| Compound | Space group | Theory | Result |
|---|---|---|---|
| Ba₂Rh₃Sn | R3̄m, No. 166 | DFT (r2SCAN) | energy above the convex hull 14 meV per atom |
| Nb5Ir4Zn | P4/mmm | DFT (r2SCAN) | energy above the convex hull 61 meV per atom |
| YCoSi | I4/mmm, No. 139 | DFT (r2SCAN) | energy above the convex hull 43 meV per atom |
| Cs₂AcPu₃O₁₂ | P1̄, No. 2 | DFT (r2SCAN) | energy above the convex hull 0.0 meV per atom; E_coh 5.46 eV per atom; volumetric mass density 7.38 g/cm³; heat of formation with spin-orbit effects included -2.836 eV per atom |